Computed values

crystal, space group, theory, ΔEf [eV per atom]
Sc3Ge6N11, "P4bm, tetragonal", r2SCAN+rVV10, -0.6
Y4BeS2, Cmcm, r2SCAN, -1.3